First-principles data

CHf4N3 (R-3m), compare: mixture by DFT-PBEsol -> V_0 (PBEsol) 11.63 Å³ per atom, formation energy calculated with the PBEsol functional -1.686 eV per atom
B6Dy2Ni3 (Cmmm), compare: mixture by DFT-PBEsol (remark: 4f levels left out) -> V_0 (PBEsol) 10.24 Å³ per atom, formation energy calculated with the PBEsol functional -0.619 eV per atom